Calculated properties

With HSE06, we obtain for GaAl7Sb4As4 in Pmm2 an alloy formation enthalpy from the Pmm2 parent compounds GaAl7As8 and GaAl7Sb8 of 37.69 meV per atom.